Calculated properties

rev-vdW-DF2 predicts that HCHO* → CH2* + O* on Mo(110) already carrying 2.9 × 10¹⁴ (CH3)3CN/cm² (slab area 1.75 × 10⁻¹⁴ cm² per cell) has a d_TS(C-O), breaking bond of 1.89 angstrom, an absolute value of the transition-state imaginary frequency, frozen slab of 503 cm⁻¹, a net Bader charge of the adsorbate at the transition state of -1.29 e and a ZPE(TS) − ZPE(reactant state) of -0.06 eV.

rev-vdW-DF2 predicts that CH2CO(ads) → CH2C(ads) + O(ads) on the Rh(100) surface has a d_TS(C-O), breaking bond of 2.10 angstrom, an absolute value of the transition-state imaginary frequency, frozen slab of 372 cm⁻¹, a net Bader charge of the adsorbate at the transition state of -0.80 e and a ZPE(TS) − ZPE(reactant state) of -0.06 eV.